CsRbPdC2 in P3m1 by LDA -> elastic stiffness c33 261.4 GPa, elastic stiffness c44 4.55 GPa, Poisson's ratio (Voigt–Reuss–Hill average) 0.334
SrCuGe in P63/mmc by PBEsol -> elastic stiffness c33 82.19 GPa, elastic stiffness c44 30.48 GPa, Poisson's ratio (Voigt–Reuss–Hill average) 0.294, longitudinal sound velocity v_l (polycrystalline) 4.215 km/s, transverse elastic wave velocity in the polycrystal 2.277 km/s, Debye temperature from elastic constants 267.0 K
CaPdAgSi2 in I-4m2 by PBEsol -> elastic stiffness c33 176.8 GPa, elastic stiffness c44 51.54 GPa, Poisson's ratio (Voigt–Reuss–Hill average) 0.313, longitudinal sound velocity v_l (polycrystalline) 5.339 km/s, transverse elastic wave velocity in the polycrystal 2.786 km/s, Debye temperature from elastic constants 355.7 K
BaSrSbBr in R3m, on the lattice of BaSrSbI by PBEsol -> elastic stiffness c33 23.09 GPa, elastic stiffness c44 5.46 GPa, Poisson's ratio (Voigt–Reuss–Hill average) 0.318, longitudinal sound velocity v_l (polycrystalline) 2.425 km/s, transverse elastic wave velocity in the polycrystal 1.252 km/s, Debye temperature from elastic constants 121.0 K
V4C2GaSn in P-6m2 by HSE06 -> elastic stiffness c33 310.6 GPa, elastic stiffness c44 139.6 GPa, Poisson's ratio (Voigt–Reuss–Hill average) 0.250, longitudinal sound velocity v_l (polycrystalline) 6.997 km/s, transverse elastic wave velocity in the polycrystal 4.042 km/s, Debye temperature from elastic constants 578.4 K
ZrB2C in R-3m by LDA -> elastic stiffness c33 384.3 GPa, elastic stiffness c44 65.98 GPa, Poisson's ratio (Voigt–Reuss–Hill average) 0.265, longitudinal sound velocity v_l (polycrystalline) 8.570 km/s, transverse elastic wave velocity in the polycrystal 4.843 km/s, Debye temperature from elastic constants 753.4 K
ScCu2Al3 in P6/mmm by PBEsol -> elastic stiffness c33 237.4 GPa, elastic stiffness c44 82.74 GPa, Poisson's ratio (Voigt–Reuss–Hill average) 0.213, longitudinal sound velocity v_l (polycrystalline) 6.869 km/s, transverse elastic wave velocity in the polycrystal 4.149 km/s, Debye temperature from elastic constants 548.4 K
AuAg4Zn4 in I4/mmm by PBEsol -> elastic stiffness c33 118.4 GPa, elastic stiffness c44 59.00 GPa, Poisson's ratio (Voigt–Reuss–Hill average) 0.407, longitudinal sound velocity v_l (polycrystalline) 3.754 km/s, transverse elastic wave velocity in the polycrystal 1.488 km/s, Debye temperature from elastic constants 201.6 K
HfAlN in P4/nmm by HSE06 -> elastic stiffness c33 144.8 GPa, elastic stiffness c44 80.53 GPa, Poisson's ratio (Voigt–Reuss–Hill average) 0.208, longitudinal sound velocity v_l (polycrystalline) 5.461 km/s, transverse elastic wave velocity in the polycrystal 3.316 km/s, Debye temperature from elastic constants 458.7 K
NbAlCo in P63/mmc by HSE06 (remark: doubtful: a missing or small moment may come from starting with too little spin, or none) -> elastic stiffness c33 342.4 GPa, elastic stiffness c44 81.04 GPa
Sr4PdCuZn2 in P-6m2, on the lattice of Ba4PdCuZn2 by rVV10 -> elastic stiffness c33 10.29 GPa, elastic stiffness c44 2.74 GPa, Poisson's ratio (Voigt–Reuss–Hill average) 0.258, longitudinal sound velocity v_l (polycrystalline) 2.172 km/s, transverse elastic wave velocity in the polycrystal 1.240 km/s, Debye temperature from elastic constants 122.8 K
SrCa4Mg in P4/mmm by HSE06 -> elastic stiffness c33 19.24 GPa, elastic stiffness c44 16.75 GPa, Poisson's ratio (Voigt–Reuss–Hill average) 0.262, longitudinal sound velocity v_l (polycrystalline) 4.113 km/s, transverse elastic wave velocity in the polycrystal 2.336 km/s, Debye temperature from elastic constants 222.4 K
Sc4Sb2AsP in P-3m1 by PBEsol -> elastic stiffness c33 137.7 GPa, elastic stiffness c44 74.13 GPa, Poisson's ratio (Voigt–Reuss–Hill average) 0.275, longitudinal sound velocity v_l (polycrystalline) 5.316 km/s, transverse elastic wave velocity in the polycrystal 2.960 km/s, Debye temperature from elastic constants 352.1 K
MgTaPt6 in P4/mmm by PBEsol -> elastic stiffness c33 356.2 GPa, elastic stiffness c44 136.0 GPa, Poisson's ratio (Voigt–Reuss–Hill average) 0.301, longitudinal sound velocity v_l (polycrystalline) 4.593 km/s, transverse elastic wave velocity in the polycrystal 2.453 km/s, Debye temperature from elastic constants 329.6 K
Pb5Bi2OSe in P4/mmm by SG4 -> elastic stiffness c33 109.1 GPa, elastic stiffness c44 7.00 GPa, Poisson's ratio (Voigt–Reuss–Hill average) 0.357, longitudinal sound velocity v_l (polycrystalline) 2.737 km/s, transverse elastic wave velocity in the polycrystal 1.291 km/s, Debye temperature from elastic constants 140.9 K
Ta6FeSb2 in P-62m by r2SCAN -> elastic stiffness c33 265.2 GPa, elastic stiffness c44 73.97 GPa, Poisson's ratio (Voigt–Reuss–Hill average) 0.331, longitudinal sound velocity v_l (polycrystalline) 4.542 km/s, transverse elastic wave velocity in the polycrystal 2.283 km/s, Debye temperature from elastic constants 291.3 K
SnNi3 in I4/mmm by PBEsol -> elastic stiffness c33 249.2 GPa, elastic stiffness c44 88.02 GPa, Poisson's ratio (Voigt–Reuss–Hill average) 0.334, longitudinal sound velocity v_l (polycrystalline) 5.375 km/s, transverse elastic wave velocity in the polycrystal 2.685 km/s, Debye temperature from elastic constants 386.9 K
VNiGa in P63/mmc by PBEsol -> elastic stiffness c33 290.6 GPa, elastic stiffness c44 60.52 GPa, Poisson's ratio (Voigt–Reuss–Hill average) 0.312, longitudinal sound velocity v_l (polycrystalline) 6.073 km/s, transverse elastic wave velocity in the polycrystal 3.173 km/s, Debye temperature from elastic constants 457.4 K
SiSb4Se7 in P-3m1, on the lattice of SiBi4Se7 by r2SCAN+rVV10 -> elastic stiffness c33 18.85 GPa, elastic stiffness c44 12.35 GPa, Poisson's ratio (Voigt–Reuss–Hill average) 0.183
TaPbSe2 in P63/mmc by PBEsol -> elastic stiffness c33 161.5 GPa, elastic stiffness c44 6.22 GPa, Poisson's ratio (Voigt–Reuss–Hill average) 0.341
La2CoPtC in P4/mmm, on the lattice of La2CoAuC by r2SCAN -> elastic stiffness c33 278.9 GPa, elastic stiffness c44 13.63 GPa, maximum spin magnetic moment on a single atom 0.000 Bohr magnetons, Poisson's ratio (Voigt–Reuss–Hill average) 0.338, longitudinal sound velocity v_l (polycrystalline) 4.039 km/s, transverse elastic wave velocity in the polycrystal 1.997 km/s
Na2InBO4 in I-4 by PBEsol -> elastic stiffness c33 80.93 GPa, elastic stiffness c44 59.34 GPa, Poisson's ratio (Voigt–Reuss–Hill average) 0.331, longitudinal sound velocity v_l (polycrystalline) 5.633 km/s, transverse elastic wave velocity in the polycrystal 2.830 km/s, Debye temperature from elastic constants 414.1 K
Nb8Pb in I4/mmm by PBEsol -> elastic stiffness c33 246.8 GPa, elastic stiffness c44 52.48 GPa, Poisson's ratio (Voigt–Reuss–Hill average) 0.390, longitudinal sound velocity v_l (polycrystalline) 4.767 km/s, transverse elastic wave velocity in the polycrystal 2.028 km/s, Debye temperature from elastic constants 259.3 K
HfZr7C4N in R3m by PBEsol -> elastic stiffness c33 291.6 GPa, elastic stiffness c44 84.42 GPa, Poisson's ratio (Voigt–Reuss–Hill average) 0.242, longitudinal sound velocity v_l (polycrystalline) 6.452 km/s, transverse elastic wave velocity in the polycrystal 3.762 km/s, Debye temperature from elastic constants 500.3 K